| crystal | space group | case | theory | vacuum work function [eV] |
|---|---|---|---|---|
| La2Rh3Zn | P6_3/mmc, No. 194 | (10-10)-oriented surface, 4.8 Å film | r2SCAN+SOC | 2.63 |
| CaPdMnGe2 | I-4m2, No. 119 | (100)-oriented surface, 6.2 Å film | r2SCAN+rVV10 | 3.90 |
| Ti2TaAl3 | Cmmm, No. 65 | (010)-oriented surface, 5.9 Å film | HSE06 | 4.21 |
| TaW2Mo8 | C2/m, No. 12 | (100)-oriented surface, 11.2 Å film | HSE06 | 3.76 |